Simulation summary

Calculations on ordered W₀.₅Mo₀.₅Te₂ (Pmma) with optB88-vdW yield a hole conductivity effective mass (directional harmonic mean) of 1.277 m_e, a G_VRH of 23.56 GPa, a Hill-averaged Young's modulus of 58.44 GPa and a Hill-averaged Poisson ratio of 0.240.